Within r2SCAN, MgAg₄Al₃ (C2/m, monoclinic) is found to have an elastic modulus c44 of 38.8 GPa, an elastic modulus c55 of 37.1 GPa, an elastic modulus c66 of 58.6 GPa, an elastic modulus c15 of -6.2 GPa, an elastic modulus c25 of 4.5 GPa and an elastic modulus c35 of 9.4 GPa.

In₂Sn₂Se₅ (C2/m, monoclinic) was studied in r2SCAN+rVV10 shifted to the HSE06 gap, where its refractive index n (λ → ∞) equals 3.56, its ε_inf equals 12.6, its refractive index at 589 nm equals 3.73, its long-wavelength birefringence equals 0.887, its birefringence at a wavelength of 589 nm equals 1.392 and its direct absorption onset at α = 1 μm⁻¹ equals 0.66 eV.